Task: estimate the r²SCAN+U result for NiNb2O6 in Pbcn.
Answer: Curie Weiss temperature 11 K